Calculated properties

* amorphous SiO2 with 4.1 OH per nm², reaction Ru(chd)(CO)3 → Ru(chd)(CO)2* + CO (Ru(chd)(CO)3 = tricarbonyl(1,3-cyclohexadiene)ruthenium) at a full inhibitor layer of bis(dimethylamino)dimethylsilane (bound by SiMe2(NMe2)2 + H* → SiC4H12N* + C2H7N; 2.1 per nm²), 1.45 nm² cell: rev-vdW-DF2//r2SCAN+rVV10 (remark: not checked against measurements; one patch of a glass that a learned potential made; the slab has a lower form) apparent activation energy relative to the separated reactants 1.71 eV, activation barrier relative to the adsorbed state 2.39 eV, shift of the transition-state energy by the inhibitor, inhibited less uninhibited surface, each at its best site 0.71 eV, ΔE_rxn (separated reactants → adsorbed products) 1.37 eV, reaction energy from the separated reactants to the separated products 1.39 eV
* bare amorphous HfO2, reaction [C2H6N]* + MoCl5 → Cl* + [C2H6N]MoCl4* at a full inhibitor layer of (dimethylamino)trimethylsilane (bound by SiMe3(NMe2) → SiC3H9* + C2H6N*; 0.8 per nm²), 1.19 nm² cell: HSE06-D3(BJ)//r2SCAN+rVV10 (remark: not checked against measurements; from a constrained structure, not a true saddle; one patch of a glass that a learned potential made; the true top may be higher) apparent activation energy relative to the separated reactants -1.43 eV, activation barrier relative to the adsorbed state 2.11 eV